First-principles data

Calculations on Ba2SiGeTe6 (P-1, #2) (P-1 ordering, 0% unlike pairs) with r2SCAN yield an energy relative to the P1 ordering of -0.666 meV atom⁻¹.
With HSE06, we obtain for SrAg2SnS3Se (P2, #3) (remark: doubtful: it includes the strain energy of another functional's geometry) an energy relative to the P1 ordering of -0.046 meV atom⁻¹.
With PET-OMat-S (machine-learned potential), we obtain for CuTaVO6 (P-1, #2) (P-1 ordering, 33% unlike pairs) (remark: not the ground state) an energy relative to the P1 ordering of -6.868 meV atom⁻¹.
Calculations on Y2CBrCl (Cm, #8) (ordered Cm structure) with rev-vdW-DF2 yield an energy relative to the P1 ordering of 0.000 meV atom⁻¹.
Calculations on MgGaAlS3Se (Cm, #8) with r2SCAN yield an energy relative to the P1 ordering of 17.05 meV atom⁻¹.
With HSE06+D3, we obtain for Au2N4TeSe (P-1, #2) (P-1 ordering, 100% unlike pairs) an energy relative to the P1 ordering of 1.893 meV atom⁻¹.